Calculated properties

Q: What does DD-PBE0 on HSE06 geometries give for tungsten substituting for hafnium complexed with calcium substituting for hafnium in monoclinic HfO₂ (charge -2, spin 1, about C1 symmetry, nucleus: Hf with 7 O at 2.05 to 2.23 Å, 3.41 Å from the atom with the most spin) (remark: hardly checked against measurements for such a metal; the isotropic part lacks core polarization)?
A: The Hf-177 isotropic HFCC is 4.91 MHz and the ¹⁷⁷Hf anisotropic hyperfine parameter b (A∥ = a + 2b) is 0.16 MHz.